First-principles data

Formula & Case & Functional & Remark & Result \\
\hline
Ga in place of one Ta atom 3.3 Å below the N-terminated ε-TaN(10-11) surface & - & rev-vdW-DF2 & this method missed its lab check on pure metals & energy change on replacing one tantalum atom with gallium drawn from gaseous GaH3 less 3/2 H2, the removed atom going to solid tantalum 1.90 eV \\
one H dopant at a first-layer Cu lattice site of the Cu(110) slab & H sits at the side of the vacancy, whose formation is included & RPBE on rescaled rev-vdW-DF2 geometries & the same calculation in rev-vdW-DF2 missed its lab check on pure metals; metastable, as the impurity lies lower away from the site & defect formation energy of substitutional H at Cu site, referenced to gaseous ½ H2 and elemental solid Cu 0.28 eV; energy change on moving the impurity to this site from an equivalent site 3.7 Å below the surface -1.03 eV \\
Si-terminated C49-TiSi2(021) with Ru in place of one Si atom in the top plane & axes a < c < b, Ru relaxes off the site & RPBE on rescaled rev-vdW-DF2 geometries & the same calculation in rev-vdW-DF2 missed its lab check on pure metals; the real surface would probably be partly covered by its own adatoms & energy to replace one silicon atom with ruthenium using the elemental solids as reservoirs 0.96 eV; energy change on moving the impurity to this site from an equivalent site 5.4 Å below the surface -0.14 eV \\
Rh in place of one Nb atom 1.2 Å below the Si-terminated NbSi2(10-12) surface & - & BEEF-vdW on rescaled rev-vdW-DF2 geometries & the same calculation in rev-vdW-DF2 missed its lab check on pure metals & energy to replace one niobium atom with rhodium using the elemental solids as reservoirs -0.09 eV; energy change on moving the impurity to this site from an equivalent site 4.1 Å below the surface -0.95 eV \\
Si/Ti-terminated TiSi(210) with one Si atom 5.0 Å below the surface replaced by Mg & axes b < c < a & rev-vdW-DF2 & this method missed its lab check on pure metals & energy to replace one silicon atom with magnesium using the elemental solids as reservoirs 2.65 eV \\
Sc replacing one Si atom in the outermost atomic layer of the Si-terminated (112) surface of tetragonal MoSi2 & - & RPBE on rescaled rev-vdW-DF2 geometries & the same calculation in rev-vdW-DF2 missed its lab check on pure metals & energy to replace one silicon atom with scandium using the elemental solids as reservoirs -0.93 eV; energy change on moving the impurity to this site from an equivalent site 4.4 Å below the surface -1.91 eV \\
Si/Ti-terminated Ti5Si3(0001) with one Si atom 2.6 Å below the surface replaced by In & - & RPBE on rescaled rev-vdW-DF2 geometries & the same calculation in rev-vdW-DF2 missed its lab check on pure metals & energy change on replacing one silicon atom with indium drawn from gaseous InH3 less 3/2 H2, the removed atom going to solid silicon 0.54 eV \\
Pd in place of one Si atom 6.1 Å below the Si-terminated CoSi2(111) surface & - & RPBE on rescaled rev-vdW-DF2 geometries & the same calculation in rev-vdW-DF2 missed its lab check on pure metals; the thin clean slab is slightly more stable with its upper planes slid & energy to replace one silicon atom with palladium using the elemental solids as reservoirs 0.77 eV \\
Ga_Al in NiAl(100) (Al termination, depth 5.7 Å) & - & BEEF-vdW on rescaled rev-vdW-DF2 geometries & the same calculation in rev-vdW-DF2 missed its lab check on pure metals; the clean slab may be magnetic & energy change on replacing one aluminum atom with gallium drawn from gaseous GaH3 less 3/2 H2, the removed atom going to solid aluminum -0.73 eV \\
one Rh dopant at a first-layer Ru lattice site of the Ru(0001) slab & - & rev-vdW-DF2 & this method missed its lab check on pure metals & energy to replace one ruthenium atom with rhodium using the elemental solids as reservoirs -0.28 eV; energy change on moving the impurity to this site from an equivalent site 4.2 Å below the surface -0.23 eV \\
Mo(100) with one Mo atom 3.0 Å below the surface replaced by Ir & - & r²SCAN+rVV10 on rescaled rev-vdW-DF2 geometries & the same calculation in rev-vdW-DF2 missed its lab check on pure metals & energy to replace one molybdenum atom with iridium using the elemental solids as reservoirs 0.37 eV; energy change on moving the impurity to this site from an equivalent site 4.6 Å below the surface 0.33 eV \\